Within evGW0, Al3Ga2Li5O10 (space group No. 12) is found to have a theoretical band gap of 8.38 eV.

Au7MgSb (space group No. 38) was studied in r²SCAN+rVV10, where its theoretical band gap equals 0.00 eV.

CaSrSiO4 (space group No. 14) was studied in DFT (r2SCAN), where its theoretical band gap equals 5.42 eV.

Within DFT (r2SCAN), Sn2In2Ag2Cs (space group No. 166) is found to have a theoretical band gap of 0.00 eV.

Sr2BN2I (space group No. 11) was studied in DFT (r2SCAN), where its theoretical band gap equals 3.03 eV.

Within hybrid DFT (HSE06), Li2H4S3 (space group No. 5) is found to have a theoretical band gap of 4.63 eV.

PaNiIn (space group F-43m) was studied in hybrid DFT (HSE06), where its theoretical band gap equals 0.38 eV.

Cs2PbCl4 (space group I4/mmm) was studied in hybrid DFT (HSE06), where its theoretical band gap equals 3.44 eV.

BiGaO3 (space group Cm) was studied in hybrid DFT (HSE06), where its theoretical band gap equals 3.15 eV.

HfLuRbO4 (space group No. 26) was studied in HSEsol, where its theoretical band gap equals 5.60 eV.

CsCa4Bi3 (space group P4/mmm) was studied in hybrid DFT (HSE06), where its theoretical band gap equals 0.59 eV.

Within DFT (r2SCAN), PbLiCsTe2 (space group No. 119) is found to have a theoretical band gap of 0.70 eV.

KAcTe2 (space group Fm-3m) was studied in hybrid DFT (HSE06), where its theoretical band gap equals 1.44 eV.

Experiment gives RhTi (phase not stated) a band gap of 0 eV (a metal, no gap). RhTi (space group No. 65) was studied in DFT (r2SCAN), where its theoretical band gap equals 0.00 eV.

Within hybrid DFT (HSE06), Tl2ZrBr6 (space group P4/mnc) is found to have a theoretical band gap of 3.55 eV.

Within DFT (r2SCAN), PbIrGd (space group No. 189) is found to have a theoretical band gap of 0.00 eV.